1. one N atom replacing one O atom in amorphous In-Ga-Zn oxide (In:Ga:Zn atomic ratio 2:2:1), at an O site with original bond lengths of 1.86 and 1.92 Å (Ga–O) and 2.17 Å (In–O), E_F at the CBM, relative to ½N2 and ½O2: r²SCAN (remark: a learned potential made the glass; not checked against measurements, and a related check on crystals missed; one site in one model) E^f (q = +1) 5.65 eV, E^f (q = -1) 3.81 eV
2. amorphous phase of InGaZnO4 (270 K/ps quench), Ga atom (neighbours O at 1.88, 1.88, 1.97 and 2.02 Å; H at 1.79 Å; nearest metal Zn at 2.94 Å; 1.53 Å from the defect) at an O vacancy holding one H (charge +1; as H on metal; the missing O was bonded to 2 In and 1 Ga; nearest metals Ga at 1.5 Å, In at 2.2 Å, In at 2.7 Å, Ga at 3.5 Å and Ga at 3.6 Å): LAK on r2SCAN geometries (remark: such values missed their lab check; a learned potential made the glass) ⁷¹Ga quadrupolar coupling constant C_Q 14.7 MHz, η (EFG) 0.85
3. hydroxylated (-111) surface of monoclinic HfO2 with 2.3 terminal OH/nm² and 2.3 bridging OH/nm², band of the O-H stretch of hydrogen-bonded OH bonded to two Hf (one mode per cell) at the reacting site before the step OH* + CF3COOH → O2CCF3* + H2O, slab model with a cell area of 1.3 nm²: r2SCAN+rVV10 (remark: such values missed their lab check in r2SCAN+rVV10) harmonic vibrational frequency 3112 cm-1, harmonic wavenumber after deuteration (H → D) 2270 cm-1
4. Rh [No. 225], Se substituting for Rh at an intrinsic stacking fault (ISF) on (111): r²SCAN (remark: not checked against measurements) E_seg at the site nearest the fault plane, negative for binding -0.141 eV
5. oxygen vacancy (V_O) in amorphous indium zinc oxide with In:Zn = 2:1, sample #3, 168 atoms: r²SCAN (remark: a learned potential made the glass; not checked against measurements) arithmetic mean of the locally relaxed energies at all O sites, relative to the lowest-energy form found, at charge +2 1.31 eV, width (σ) of the energy distribution over all O sites, q = +2, each only locally relaxed 0.55 eV
6. SiO2 (amorphous), reaction Si-O + HCl → Si-Cl + H-O of one molecule with one Si-O bond, attack on Si bonded to 4 O, cleaving one 1.63 Å bond to O that bridges 2 Si at 143°, site chosen for low product energy: r2SCAN on r2SCAN+rVV10 geometries (remark: barely checked against measurements; a learned potential made the glass; probably about 0.2 eV too low, to judge by coupled cluster on molecules) TS energy (relative to the isolated molecule and bare glass) 1.19 eV, E_TS − E(lowest state of the molecule beside the bond) 1.41 eV
7. gas-phase reaction HfCpCl3 + Si(OH)(NH2)3 → Hf(OSi(NH2)3)CpCl2 + HCl, second reactant: a molecular model of a silanol on nitride; surface modeled: silicon nitride: PBE0-D3(BJ)//ωB97X-D3(BJ) (remark: not checked against measurements; the saddle lies below the separated products; another of the model's groups binds in the highest saddle, which may lie too low) H(TS) − H(separated reactants) at 298 K on the singlet (S = 0) surface -32.8 kJ mol⁻¹
8. CH3CH2CH* on Ru(10-11): rev-vdW-DF2 (remark: this method missed its lab check; some starts fell apart, so it may be short-lived) formation energy relative to CH4(g) and H2(g) 1.22 eV
9. H-terminated GaN(0001), reaction NH3(g) + H* → NH2* + H2(g) (exchange with a surface group; the molecule's H atom bonds to the surface group's H atom, and the rest of the molecule stays on the surface) at a surface Ga atom, 0.75 ML H coverage, 1.05 nm² surface cell: r2SCAN+rVV10 R(H-H) in the transition-state geometry, new bond 0.75 angstrom, transition-state interatomic distance of the N–H bond broken in the reaction 2.59 angstrom, transition-state interatomic distance of the Ga–H bond broken in the reaction 2.57 angstrom, lower bound on the TS imaginary frequency 121 cm-1
10. the gas-phase dissociation NbO(OH)2 → NbO(OH) + OH: r2SCAN-D4//ωB97X-D3(BJ) (remark: not checked against measurements) dissociation energy at 0 K 5.26 eV
11. two-atom system of uncharged O and Ne in free space, in the lowest electronic state located: scalar-relativistic r2SCAN highest occupied molecular orbital energy at a separation of 1.3 Å -6.84 eV, highest occupied molecular orbital energy at a separation of 1.4 Å -7.19 eV, highest occupied molecular orbital energy at a separation of 1.5 Å -6.87 eV, highest occupied molecular orbital energy at a separation of 1.6 Å -7.10 eV, highest occupied molecular orbital energy at a separation of 1.8 Å -7.45 eV, highest occupied molecular orbital energy at a separation of 2 Å -7.66 eV
12. Ga0.75Sc0.25N (wurtzite), Al content 25% of cation sites, fully relaxed Ga24Sc12Al12N48 supercell, one special quasi-random structure: r²SCAN (remark: not checked against measurements) square of the thickness-mode electromechanical coupling factor k_t 8.8 %
13. InP [No. 216], slip by 1/6[11-2] on the (111) plane, glide set, ε_⊥ = −3% (tension positive), work against the corresponding fixed normal stress included: r²SCAN modulus of the Burgers vector for this slip 2.412 angstrom
14. gaseous Fe(CO)3, name: tricarbonyliron: B2GP-PLYP-D3(BJ)//ωB97X-D3(BJ) (remark: this method's mean absolute error is over its lab check's limit; spin-contaminated) adiabatic ionization potential 7.31 eV
15. dissociation of gaseous Si(SiH3) into Si and SiH3: PBE0-D3(BJ)//ωB97X-D3(BJ) (remark: not checked against measurements) dissociation energy at 0 K 2.51 eV
16. unimolecular decomposition of ZrClBr3(g) to ZrBr3(g) and Cl(g): ωB97M-V//ωB97X-D3(BJ) (remark: not checked against measurements) dissociation energy at 0 K 4.83 eV
17. GaN (wurtzite), Lu content 8.33% of cation sites, (0001) layer, -1% biaxial strain, one quasi-random Ga44Lu4N48 structure, lowest polarization-inversion path found with no constraint on the path, 48 formula units: r2SCAN+rVV10 (remark: not checked against measurements) energy barrier for polarization reversal 112.2 meV per formula unit
18. Si vacancy near the SiO2/Si(110) interface, 4.7 Å deep on the Si side of interface 1, 4 Si bonds at the site: HSE06 (remark: one site in one model; this method missed its lab check) Hubbard U of the defect level, U_eff, with q = -1 as the middle charge state 0.28 eV
19. SiO2/Si0.5Ge0.5(001) stack with the Si0.5Ge0.5 coherently strained to silicon, O atom (bonded to 2 Si at 1.63 to 1.66 Å with an angle of 130°; 3.4 Å from the defect's centre; 0.8 Å into the amorphous SiO2 from the interface) at a Si dangling bond (backed by two Si and one Ge) (charge 0; spin moment 1 μB; 0.8 Å into the Si0.5Ge0.5 from the interface) in a stack: PBEsol ΔSCF on HSE06 geometries (remark: atoms' shifts narrowly missed their lab check; one small model of the interface; the alloy is an ordered stand-in; the mean of any spin-split line) O 1s core-level shift relative to the same atom in the defect-free structure -0.07 eV
20. gas-phase ion-pair formation e⁻ + Ga(OMe)3 → Ga(OMe)2⁻ + OCH3⁺ (rearranged) + e⁻: r2SCAN-D4//ωB97X-D3(BJ) (remark: not checked against measurements) 0 K thermochemical threshold energy 8.76 eV
21. substitution step from [Sn(OH)4(H2O)2] + NH3 to [Sn(NH3)(OH)4(H2O)] + H2O in water: LC-ωPBE-D3(BJ)/SMD//B3LYP-D4 with no outer waters (remark: not checked against measurements, and ωB97M-V/SMD's mean absolute error on binding constants is 8.1 log units) log K at 25 °C 6.4
22. tetragonal (P42/nmc) Hf0.5Zr0.5O2 with Y on 6.25% of the cation sites and compensating vacancies on 1.56% of the O sites, clamped to the polar phase's (111) plane at -2% biaxial strain, in its own lowest orientation, one quasi-random Hf15Zr15Y2O63 cell: LDA (remark: the same calculation in r2SCAN+rVV10 missed its lab check; the tetragonal cell is distorted, and is tetragonal only on average) film energy relative to the polar orthorhombic phase (Pca2_1) film -15.5 meV per formula unit
23. the aqueous equilibrium [WO2F4]²⁻ + HF ⇌ [WOF5(OH)]²⁻: ωB97M-V/SMD//B3LYP-D4 with 12 explicit outer waters (remark: not checked against measurements, and ωB97M-V/SMD's mean absolute error on binding constants is 1.8 log units) log K at 25 °C -8.6, standard free energy of reaction (ΔG°_r, 25 °C) 49.2 kJ mol⁻¹
24. famatinite Cu3SbS4 [No. 121], r²SCAN geometry: r2SCAN + SOC (remark: it has a gap, or nearly one, in some functional, so may be no metal) v_F (Fermi-surface average) 2.48 ×10⁵ m/s